triclinic Ca₂MgFe(CO₃)₄ (P1̄); r2SCAN+U; average volume of calcium atoms by Bader partitioning 11.9 Å³; average volume of magnesium atoms by Bader partitioning 4.7 Å³; average volume of iron atoms by Bader partitioning 9.6 Å³; average volume of carbon atoms by Bader partitioning 3.0 Å³; average volume of oxygen atoms by Bader partitioning 13.8 Å³
tetragonal W₂Mn₅AlB₂ (P4/mbm); DFT-r2SCAN; average volume of tungsten atoms by Bader partitioning 15.2 Å³; average volume of manganese atoms by Bader partitioning 11.3 Å³; average volume of aluminum atoms by Bader partitioning 7.8 Å³; average volume of boron atoms by Bader partitioning 8.8 Å³
tetragonal Zr₄BiSb (I4mm); DFT-r2SCAN; average volume of zirconium atoms by Bader partitioning 18.6 Å³; average volume of bismuth atoms by Bader partitioning 33.2 Å³; average volume of antimony atoms by Bader partitioning 32.0 Å³
rhombohedral LiFe₆Ge₅ (R3̄m); DFT-r2SCAN; average volume of lithium atoms by Bader partitioning 3.5 Å³; average volume of iron atoms by Bader partitioning 11.7 Å³; average volume of germanium atoms by Bader partitioning 17.5 Å³
LaN2 (C2/c); DFT-r2SCAN; average volume of lanthanum atoms by Bader partitioning 19.2 Å³; average volume of nitrogen atoms by Bader partitioning 12.4 Å³
tetragonal Mg₃PdPt₂ (P4/mmm); DFT-r2SCAN; average volume of magnesium atoms by Bader partitioning 5.2 Å³; average volume of palladium atoms by Bader partitioning 24.9 Å³; average volume of platinum atoms by Bader partitioning 26.2 Å³
monoclinic Y₂In₃PuTe₆ (C2/m); r2SCAN+rVV10; average volume of yttrium atoms by Bader partitioning 16.8 Å³; average volume of indium atoms by Bader partitioning 29.5 Å³; average volume of plutonium atoms by Bader partitioning 23.5 Å³; average volume of tellurium atoms by Bader partitioning 43.0 Å³
Na3Cr(PO4)2 (C2/m); r2SCAN+U; average volume of sodium atoms by Bader partitioning 8.2 Å³; average volume of chromium atoms by Bader partitioning 7.8 Å³; average volume of phosphorus atoms by Bader partitioning 2.8 Å³; average volume of oxygen atoms by Bader partitioning 14.7 Å³